Computed values

- amorphous HfO₂ bearing 6.7 fluorine atoms per square nanometer, surface Hf atom (bonded to 4 O and 2 F, and to Cl of the adsorbate; 3.3 Å below the adsorbate-free surface's top heavy atom) beside reacted SiCl4 (split into Cl3Si (on O) and Cl (on Hf)), areal coverage of 0.84 per square nanometer: HSE06 ΔSCF on r2SCAN+rVV10 geometries (remark: its lab check passed, but had no case like this; one small patch, and a learned potential made the glass; the surface is metastable, as it has a lower form; other products may be lower; less sure for a transition metal in a compound) core-level Hf 4f7/2 binding-energy shift (relative to the substrate's own line) 0.61 eV
- bare Si0.5Ge0.5(100), with buckled dimers (p(2×2)), Hf atom (bonded to 4 Cl, and to 2 Ge of the surface) of intact adsorbed HfCl4, coverage 0.82 per nm²: r2SCAN ΔSCF on r2SCAN+rVV10 geometries (remark: not checked against measurements; one random arrangement of the alloy; less sure, as electrons probably drifted into a level that the hole pulls down; less sure for a transition metal in a compound) core-level Hf 4f7/2 binding-energy shift (relative to Hf bonded to 4 Cl in gaseous HfCl4) -2.16 eV, final-state (screening) part of the Hf 4f7/2 shift (relative to Hf bonded to 4 Cl in gaseous HfCl4) -2.47 eV